Formula & Symmetry & Case & Method & Remark & Result \\
\hline
alpha-alumina & R$\bar{3}$c, No. 167 & vacancy–Ge complex (V$_{\mathrm{O}}$–Ge$_{\mathrm{Al}}$), net spin 1 μB at charge 0 and 0 μB at charge -1 & HISS & such barriers missed their lab check, and real ones can be far lower & classical electron-capture energy barrier from the crossing of the configuration-coordinate curves, initial charge 0 0.34 eV; non-radiative electron-capture barrier by Marcus theory, starting from charge state 0 0.31 eV \\
IGZO (InGaZnO$_4$) & P2/m, No. 10 & vacancy–Mg complex (V$_{\mathrm{Zn}}$–Mg$_{\mathrm{Zn}}$), with its cations ordered, net spin 1 μB at charge -1 and 0 μB at charge -2 & DD-r2SCAN & one charge is never the lowest (negative U); the carrier changes its orbital on the way; from an extrapolated curve; such barriers missed their lab check, and real ones can be far lower & E$_b$,p (classical, CC diagram, q = -2 before capture) 0.08 eV \\
α-quartz SiO2 & P3221 & C on Si's site next to Ge on Si's site, net spin 0 μB at charge 0 and 1 μB at charge -1 & hybrid DFT (HSE06) & one charge is never the lowest (negative U); one vibration describes it poorly; from an extrapolated curve; such barriers missed their lab check, and real ones can be far lower & classical electron-capture energy barrier from the crossing of the configuration-coordinate curves, initial charge 0 0.24 eV; non-radiative electron-capture barrier by Marcus theory, starting from charge state 0 0.20 eV; E$_b$ (Marcus), hole capture, q = -1 1.80 eV \\
4H-silicon carbide & P6$_3$mc, No. 186 & Sc–As complex (Sc$_{\mathrm{Si}}$–As$_{\mathrm{Si}}$), on the hexagonal site of Si and the quasi-cubic site of Si, net spin 1 μB at charge +1 and 0 μB at charge 0 & DD-r2SCAN & such barriers missed their lab check, and real ones can be far lower & E$_b$,p (classical, CC diagram, q = 0 before capture) 0.00 eV; E$_b$ (Marcus), hole capture, q = 0 0.00 eV \\
zircon-type ZrSiO$_4$ & - & Si vacancy (V$_{\mathrm{Si}}$), net spin 1 μB at charge -1 and 0 μB at charge -2, in a metastable form at charge -2 & hybrid DFT (HSE06) & one charge is never the lowest (negative U); one vibration describes it poorly; such barriers missed their lab check, and real ones can be far lower & classical electron-capture energy barrier from the crossing of the configuration-coordinate curves, initial charge -1 0.35 eV; non-radiative electron-capture barrier by Marcus theory, starting from charge state -1 0.07 eV; E$_b$ (Marcus), hole capture, q = -2 0.42 eV \\
baddeleyite (zirconia) & - & As substitutional on O (As$_{\mathrm{O}}$), on the O site with 4 Zr neighbours at a mean 2.21 Å, net spin 1 μB at charge +4 and 0 μB at charge +3 & DFT (r2SCAN) & it has rearranged away from the named sites; one charge is never the lowest (negative U); the host also self-traps holes; such barriers missed their lab check, and real ones can be far lower & E$_b$,p (classical, CC diagram, q = +3 before capture) 0.01 eV; E$_b$ (Marcus), hole capture, q = +3 0.01 eV \\
β-silicon nitride & - & vacancy–B complex (V$_{\mathrm{N}}$–B$_{\mathrm{Si}}$), on the N site with 3 Si neighbours at a mean 1.73 Å, net spin 1 μB at charge -1 and 0 μB at charge -2 & HISS & one charge is never the lowest (negative U); the pair isn't bound at some charges; one vibration describes it poorly; such barriers missed their lab check, and real ones can be far lower & classical electron-capture energy barrier from the crossing of the configuration-coordinate curves, initial charge -1 0.28 eV; non-radiative electron-capture barrier by Marcus theory, starting from charge state -1 0.05 eV; E$_b$ (Marcus), hole capture, q = -2 1.15 eV \\
HfZrO4 & Pc & Si on Hf's site next to a vacancy of O, on the O site with 2 Hf + 2 Zr neighbours at a mean 2.19 Å, net spin 1 μB at charge +1 and 0 μB at charge 0, in a metastable form at charge 0 & DD-r2SCAN & one charge is never the lowest (negative U); such barriers missed their lab check, and real ones can be far lower & classical electron-capture energy barrier from the crossing of the configuration-coordinate curves, initial charge +1 0.25 eV; non-radiative electron-capture barrier by Marcus theory, starting from charge state +1 0.18 eV \\